Calculated properties

Calculations on the reaction CH3CH2CH2* → CH3CHCH2* + H* on Ir(111) with harmonic transition-state theory on RPBE//rev-vdW-DF2 yield a log10 kf(200 °C) in s⁻¹ of 8.6, a log10 kf(300 °C) in s⁻¹ of 9.3, a log10 kf(400 °C) in s⁻¹ of 9.9 and a log10 of the site-normalized backward rate constant in s⁻¹ at unit coverages, 300 °C of 7.1.